First-principles data

[r2SCAN] Pd4PtAg3 (space group C2/m, monoclinic): imaginary dielectric function ε2 (interband only) at 3 eV = 9.7, imaginary dielectric function ε2 (interband only) at 5 eV = 5.0
[r2SCAN] Nb3WIr4 (space group Pmmm, orthorhombic): ε1 at 633 nm = 12, dielectric loss factor ε″ at 633 nm wavelength = 24
[r2SCAN] TiMnSi (space group P-62m, hexagonal): site-projected magnetic moment of Ti = -0.52 μB, site-projected magnetic moment of Mn = 3.07 μB
[r2SCAN] Ca3Ac2Sb3O14 (space group C2/m, monoclinic): average atomic basin volume of calcium from Bader analysis = 11.9 Å^3, average atomic basin volume of actinium from Bader analysis = 20.8 Å^3, average atomic basin volume of antimony from Bader analysis = 9.2 Å^3, average atomic basin volume of oxygen from Bader analysis = 14.6 Å^3
[r2SCAN] Gd3GaO (space group Pm-3m, cubic): magnitude of the Ga quadrupole coupling constant = 3.01 MHz, Ga NQR frequency ν_NQR (highest line) = 1.50 MHz, electric field gradient (EFG) Vzz at oxygen nuclei = -0.17 ×10²¹ V/m², asymmetry parameter η of the O EFG tensor = 0.00, magnitude of the O quadrupole coupling constant = 0.102 MHz, O NQR frequency ν_NQR (highest line) = 0.031 MHz
[r2SCAN+rVV10] Ba2CaGaTe5 (space group Cmc2_1, orthorhombic): mean atoms-in-molecules (AIM) charge on Ba = 1.40 e, mean atoms-in-molecules (AIM) charge on Ca = 1.46 e, mean atoms-in-molecules (AIM) charge on Ga = 0.64 e, mean atoms-in-molecules (AIM) charge on Te = -0.98 e
[r2SCAN] Fe2NiAuN (space group P4/mmm, tetragonal): R at λ = 450 nm = 46 %, R at λ = 550 nm = 51 %, R at λ = 633 nm = 50 %, R at λ = 650 nm = 51 %
[r2SCAN] Lu2TiO5 (space group Pnma, orthorhombic): Pugh's ductility index (B/G) = 2.08, longitudinal sound velocity = 5.75 km/s, transverse sound velocity = 3.11 km/s, average elastic wave velocity vm = 3.48 km/s, Debye temperature (ΘD) = 443 K, glass limit of κ_lat = 1.2 W/(m K)
[r2SCAN] K3CaMg2H9 (space group P-3m1, trigonal): V/N = 14.2 Å³ per atom
[r2SCAN] VFePd2 (space group P4/mmm, tetragonal): mean atoms-in-molecules (AIM) charge on V = 1.09 e, mean atoms-in-molecules (AIM) charge on Fe = 0.36 e, mean atoms-in-molecules (AIM) charge on Pd = -0.73 e
[r2SCAN] Sn2Si2O7 (space group P-1, triclinic): stiffness coefficient c45 = -5.3 GPa, stiffness coefficient c46 = -5.1 GPa, stiffness coefficient c56 = -0.1 GPa
[HSE06] terbium oxyhydroxide (space group P2_1/m, monoclinic) (remark: 4f levels left out): calculated Eg = 5.61 eV
[r2SCAN] YAgS2 (space group Pnma, orthorhombic): stiffness coefficient c11 = 88.2 GPa, stiffness coefficient c12 = 42.8 GPa, stiffness coefficient c13 = 44.4 GPa, stiffness coefficient c22 = 104 GPa, stiffness coefficient c23 = 42.3 GPa, stiffness coefficient c33 = 95.4 GPa
[r2SCAN] Ca5Pd2Ag2 (space group Cmce): Ca 3d PDOS at EF (states/eV/Ca atom) = 0.46, Pd 4d PDOS at EF (states/eV/Pd atom) = 0.098, Ag 4d PDOS at EF (states/eV/Ag atom) = 0.020
[r2SCAN] Ca2ZnWN4 (space group Pmn2_1, orthorhombic): b-axis hole effective mass = 3.2 m0, mh* (∥ c) = 7.3 m0, hole mass along the a-axis = 7.7 m0
[r2SCAN] Pd4Sb (space group P-1, triclinic): electronic density of states N(EF) with SO coupling = 0.46 per eV per atom
[r2SCAN+rVV10] Li2PaTe3 (space group C2/m): magnetization M = 0.00 μ_B/atom
[r2SCAN+U+rVV10] CoTc2O8 (space group P-3m1): Weiss temperature = 18 K
[r2SCAN] La3InAl (space group Cmcm): first-neighbor distance r(La–Al) = 3.32 Å, first-neighbor distance r(La–In) = 3.33 Å
[r2SCAN] Cu3SnS4 (space group P-43m, cubic): V/N = 19.2 Å³ per atom
[HSE06] Sr2TaMoO6 (space group Fm-3m, cubic): calculated Eg = 1.36 eV
[r2SCAN] MgSnN2 (space group Pna21): energy separation between the two highest valence bands = 0.02 eV
[r2SCAN+U] Sr3ScCrO6 (space group R-3c, rhombohedral): electron occupation of the 3d subshell per scandium atom = 1.3, barycentre of the filled part of the Sc 3d band referenced to the valence band edge Ev = -2.92 eV, electron occupation of the 3d subshell per chromium atom = 4.1, barycentre of the filled part of the Cr 3d band referenced to the valence band edge Ev = -1.98 eV, electron occupation of the 2p subshell per oxygen atom = 5.2, barycentre of the filled part of the O 2p band referenced to the valence band edge Ev = -2.52 eV
[r2SCAN] BaAs2O6 (space group P63/mcm): energy separation between the two highest valence bands = 0.00 eV
[r2SCAN] Gd3IrGa2AlGe2 (space group Amm2, orthorhombic): magnetization M = 0.00 μ_B/atom
[r2SCAN+rVV10] C11H9N5S (space group P-1, triclinic): electric field gradient (EFG) Vzz at sulfur nuclei = 21.8 ×10²¹ V/m², asymmetry parameter η of the S EFG tensor = 0.69, magnitude of the S quadrupole coupling constant = 36.5 MHz, S NQR frequency ν_NQR (highest line) = 19.6 MHz
[r2SCAN] LaPO (space group Cmcm): volume-specific absorption cross-section σ_abs/V of a small sphere in H₂O (400–700 nm) = 11 μm²/μm³, volume-specific absorption cross-section σ_abs/V of a small sphere in H₂O (700–1350 nm) = 2.7 μm²/μm³
[r2SCAN] La5Ni2Ag (space group I4/mcm, tetragonal): theoretical density = 6.94 g/cm^3
[r2SCAN] BaNpO2(PO4)·H2O (space group P2_1/c, monoclinic): theoretical density = 5.51 g/cm^3
[r2SCAN+rVV10] CsCuPuTe3 (space group Cmcm): distance to the convex hull = 0.0 meV atom⁻¹, cohesive energy = 3.72 eV/atom, theoretical density = 6.58 g/cm^3, DFT+SOC formation energy = -1.033 eV/atom
[r2SCAN] Sc8PtCu2 (space group C2/m, monoclinic): ρλ along the worst axis = 63.9 ×10⁻¹⁶ Ω m²
[r2SCAN+U] La2NiRhO6 (space group P2_1/c, monoclinic): electron occupation of the 4d subshell per rhodium atom = 7.0, barycentre of the filled part of the Rh 4d band referenced to the valence band edge Ev = -3.22 eV, electron occupation of the 2p subshell per oxygen atom = 4.9, barycentre of the filled part of the O 2p band referenced to the valence band edge Ev = -3.13 eV